{"compound": "N-vacancy defect near the interface between Si3N4 and Si(001)", "system": "at a depth of 0.3 Å in amorphous Si3N4 from interface 1, 3-fold coordinated by Si", "method": "DFT (r2SCAN)", "remark": "one site in one model; shallow levels aren't counted; the carrier is trapped on other atoms nearby; the defect moves or rebonds away from this site", "equilibrium charge state at EF = E_VBM of Si [e]": 0.00, "equilibrium charge state at EF = EC in Si [e]": -1}
{"compound": "SiO2 on a Si(001) substrate (model #2)", "system": "Si dangling bond (backed by three Si, a centre of the Pb family) near the interface, located in Si, interface 2 at a distance of 1.3 Å", "method": "TASK", "remark": "one site in one model; shallow levels aren't counted", "equilibrium charge state at EF = E_VBM of Si [e]": 0.00, "equilibrium charge state at EF = EC in Si [e]": -1}
{"compound": "near-interface Si vacancy in Si4O5N2/Si(001)", "system": "5.0 Å into the Si from interface 2, Si coordination 4", "method": "HISS", "remark": "one site in one model; shallow levels aren't counted; the defect moves or rebonds away from this site; a nearby site is lower; a lower state of another sort isn't counted", "equilibrium charge state at EF = E_VBM of Si [e]": 1, "equilibrium charge state at EF = EC in Si [e]": -1}
{"compound": "near-interface Si dangling bond with three Si back-bonds at HfSiO4/Si(001)", "system": "depth 0.7 Å in the Si, upper (001) face against HfSiO4, interface 1", "method": "TASK", "remark": "one site in one model; shallow levels aren't counted", "equilibrium charge state at EF = E_VBM of Si [e]": 0.00, "equilibrium charge state at EF = EC in Si [e]": -1}
{"compound": "trivalent Si center back-bonded to two Si atoms and one O atom near the Si(001)/HfO2 interface", "system": "depth 0.5 Å in the Si, upper (001) face against HfO2, interface 1", "method": "HISS", "remark": "one site in one model; shallow levels aren't counted", "equilibrium charge state at EF = E_VBM of Si [e]": 1, "equilibrium charge state at EF = EC in Si [e]": -1}